{"formula": "CaMgTaN3", "sg": "P2_1/m", "xc": "r2SCAN meta-GGA", "CBM effective mass [m0]": 0.51}
{"formula": "CuPdBiSe3", "sg": "P2_12_12_1", "xc": "HSE06 hybrid DFT", "formation enthalpy [eV/atom]": -0.4}
{"formula": "Cs2NiPdC4N4Br2", "sg": "I4/mmm", "xc": "optPBE-vdW", "formation enthalpy [eV/atom]": -0.4}
{"formula": "Rh4Pt", "sg": "I4/m", "case": "neutral Pt-on-Rh antisite, 30-atom cell", "xc": "HSE06 hybrid DFT", "DOS near E_F (about ±0.4 eV) [states/eV per atom]": 1.022}
{"formula": "TaNbWMo", "sg": "Cmm2", "case": "neutral vacancy on the Nb sublattice, 36-atom cell, from the pure elements", "xc": "OFR2", "remark": "doubtful: it includes the strain energy of another functional's geometry", "energy of formation [eV]": 3.8}
{"formula": "Mg2Al2Se5", "sg": "P-3m1", "case": "atomically thin sheet, 2 layers", "xc": "mTASK", "IP [eV]": 5.1}
{"formula": "fergusonite LuTaO4", "sg": "C2/c", "case": "substitutional Li on the Ta site, 1 in 4", "xc": "AK13", "net spin magnetisation per cell [μ_B]": 4.001, "largest atomic spin magnetic moment [μ_B]": 0.735}
{"formula": "TaAl(110)", "sg": "I4_1/amd", "case": "11.1 Å film", "xc": "r2SCAN+SOC", "DOS near E_F (about ±0.2 eV) [states/eV per atom]": 0.648}
{"formula": "RhPt5", "sg": "P4/mmm", "case": "substitutional Cu on the Pt site (site 3 of 3), 1 in 45", "xc": "DFT (PBEsol)", "substitution energy E_sub [eV]": -0.2}
{"formula": "MgPbS2", "sg": "C2/m", "xc": "HSE06 hybrid DFT", "formation enthalpy [eV/atom]": -1.0}
{"formula": "Al6PAsSb4", "sg": "P1", "case": "neutral P self-interstitial, 48-atom cell, from the pure elements", "xc": "LAK", "remark": "doubtful: it includes the strain energy of another functional's geometry", "energy of formation [eV]": 2.4}
{"formula": "CaSc2MoO6", "sg": "R3", "case": "substitutional Cl on the O site (4-fold site), 1 in 24", "xc": "r2SCAN+rVV10", "remark": "doubtful: it includes the strain energy of another functional's geometry", "substitution energy E_sub [eV]": 2.6}
{"formula": "TiAl2", "sg": "P63/mmc", "xc": "HSE06 hybrid DFT", "DOS near E_F (about ±0.4 eV) [states/eV per atom]": 0.279}
{"formula": "La2Si2O7(110)", "sg": "C2/m", "case": "11.4 Å film", "xc": "HISS", "computed E_gap [eV]": 6.1}
{"formula": "BaSrAgBi", "sg": "F-43m", "xc": "PET-OMat-S (machine-learned potential)", "remark": "without LO-TO splitting", "highest-frequency Γ mode without LO–TO splitting [cm^-1]": 93}
{"formula": "Ag2AuCu5", "sg": "Cmmm", "xc": "EAM (force field)", "remark": "doubtful: it relaxed to a cell whose proportions differ from the given one's by over 8%", "formation energy referenced to the Cmmm phases of Au3Cu5 and Ag3Cu5 [meV/atom]": 4.466}
{"formula": "Nb2CrFe3", "sg": "R-3m", "xc": "DFT (PBEsol)", "DOS near E_F (about ±0.4 eV) [states/eV per atom]": 1.333}
{"formula": "Sc5Co4Pd(110)", "sg": "P4/mmm", "case": "8.7 Å film", "xc": "DFT (PBEsol)", "vacuum work function [eV]": 3.9}
{"formula": "ZrAgIn2", "sg": "P4/mmm", "xc": "DFT-LDA", "DOS near E_F (about ±0.4 eV) [states/eV per atom]": 0.404}
{"formula": "NbOsSb", "sg": "F-43m", "case": "neutral Os self-interstitial, 24-atom cell", "xc": "r2SCAN meta-GGA", "remark": "doubtful: the moment doesn't fit the electron count, so bands are partly filled on this k-mesh", "computed largest spacing between adjacent energy levels near the Fermi level [eV]": 0.296, "computed energy gap between occupied and unoccupied states [eV]": 0.000}
{"formula": "Ca2N2I(010)", "sg": "C2/c", "case": "4.1 Å film", "xc": "r2SCAN meta-GGA", "γ_surf [J m⁻²]": 0.6}
{"formula": "chalcopyrite CdSnAs2", "sg": "I-42d", "case": "Gd substituting for Cd, 1 in 8", "xc": "r2SCAN meta-GGA", "remark": "doubtful", "net spin magnetisation per cell [μ_B]": 7.15, "largest atomic spin magnetic moment [μ_B]": 7.079}
{"formula": "Cs3RbAg2PAs", "sg": "Pm", "xc": "MACE-MPA-0 (machine-learned potential)", "B_0 [GPa]": 17}
{"formula": "Co4Zn(100)", "sg": "I4/m", "case": "8.3 Å film", "xc": "HISS", "remark": "doubtful: it includes the strain energy of another functional's geometry", "γ_surf [J m⁻²]": 1.4}